Computed values

r2SCAN with HSE06 band edges gives substitutional zirconium on the lanthanum site in LaSbO4 in P2_1/c, monoclinic (at the defect's most favorable μ limit) (remark: further charges may be stable) a formation energy (charge +1, Fermi level at VBM) of -1.72 eV and a formation energy (charge -1, Fermi level at VBM) of 5.83 eV.
r2SCAN+rVV10 with HSE06 band edges gives an arsenic-on-oxygen antisite defect in Sr4As2O in I4/mmm, tetragonal (at the defect's most favorable μ limit) (remark: further charges may be stable) a formation energy (charge +1, Fermi level at VBM) of 2.27 eV and a formation energy (charge -1, Fermi level at VBM) of 4.58 eV.